| Crystal | Case | Functional | Remark | Initial-state O 1s binding-energy shift (relative to its element's mean in the defect-free film) [eV] | Initial-state O 1s binding-energy shift (relative to the same atom without the defect) [eV] |
|---|---|---|---|---|---|
| amorphous-phase InGaZnO$_{4}$ | O atom (bonded to 2 In and 1 Zn; 2.88 Å from the defect) at interstitial H (charge -1; as H on metal; nearest metals Zn at 1.7 Å, Zn at 1.7 Å, Zn at 2.6 Å, Zn at 2.8 Å and Zn at 3.3 Å) | DFT (r2SCAN) | not checked against measurements; a learned potential made the glass; usually not the lowest form at this charge; includes a lasting rearrangement of the glass; without the cell's charged background, about 0.2 eV higher per unit of positive charge; with the core hole its sign may differ | -0.42 | -0.01 |